Crystal & Symmetry & Theory & Remark & Cu2ZnIn2Se5–Cu2ZnIn2S5 mixing energy (Cm endmembers as reference) [meV per atom] \\
\hline
Cu2In2SSe4Zn & Cm, monoclinic & HSE06 & doubtful: it includes the strain energy of another functional's geometry & 3.950 \\